triclinic C19H24Cl2N2O9 (P1, #1) by r2SCAN+rVV10 -> nearest neighbours (H–O) 0.97 Å, nearest neighbours (H–N) 1.03 Å, nearest neighbours (C–H) 1.08 Å, nearest neighbours (C–C) 1.33 Å, nearest neighbours (C–N) 1.33 Å, nearest neighbours (O–Cl) 1.44 Å
tetragonal Rb3Hg2Cl2F5 (I4/mmm, #139) by DFT (r2SCAN) -> nearest neighbours (Hg–F) 2.23 Å, nearest neighbours (Hg–Cl) 2.52 Å, nearest neighbours (Rb–F) 3.01 Å
monoclinic HoNbO4 (C2/c, #15) by DFT (r2SCAN) -> nearest neighbours (Nb–O) 1.85 Å, nearest neighbours (Ho–O) 2.30 Å
C14H12CdN8S2 (C2/c) by r2SCAN+rVV10 -> nearest neighbours (C–H) 1.08 Å, nearest neighbours (C–N) 1.17 Å, nearest neighbours (C–C) 1.39 Å, nearest neighbours (C–S) 1.63 Å, nearest neighbours (Cd–N) 2.29 Å